Simulation summary

According to r2SCAN with half a core hole, a random O atom in amorphous In-Ga oxide (In:Ga = 2:1) (defect-free) (remark: such values missed their lab check; a learned potential made the glass) has a centroid of the O K-edge absorption (over 528 to 548 eV, with 1 eV broadening, calibrated to ZnO's measured peak, mean over the 12 sites where it's bonded to 4 In) of 538.40 eV and a centroid of the O K-edge absorption (over 528 to 548 eV, with 1 eV broadening, calibrated to ZnO's measured peak, mean over the 6 sites where it's bonded to 1 In and 2 Ga) of 539.04 eV.